DFT results

hexagonal wurtzite Al0.67Sc0.33N(0001) slab between the Ti-terminated (111) surfaces of two TiN electrodes shorted together, 8 cation planes thick, ordered alloy with zigzag chains of the rarer cation, rock-salt TiN strained to fit the film, single domain, with 1/3 F added for each outermost cation at its top interface, polarized toward the top interface by PBEsol with a finer k-mesh on r2SCAN+rVV10 geometries (remark: not checked against measurements; the electrode is strained by up to 5.6%; includes any change in the interface's reconstruction) -> energy change from the stoichiometric interface (relative to F2 at 0 K, uncorrected) -4.11 eV per F added